| compound | space group | theory | ΔH$_{f}$ [eV per atom] |
|---|---|---|---|
| NiAl2 | Fm-3m | HSE06 | -0.49 |
| Ga$_{3}$PtRu$_{2}$ | P4/mmm, tetragonal | SevenNet-0 (machine-learned potential) | -0.48 |